Calculated properties

Fm-3m Al(110) on Pnma SrTa2O6(100) was studied in r2SCAN+rVV10, where its shortest distance across equals 1.79 Å and its interface dipole equals 0.827 eV.
Nb<sub>5</sub>Se<sub>4</sub>(100) (I4/m) on Al<sub>2</sub>TiO<sub>5</sub>(010) (Cmcm), lattice match 3 was studied in r2SCAN+rVV10, where its shortest distance across equals 2.24 Å and its interface dipole equals -0.647 eV.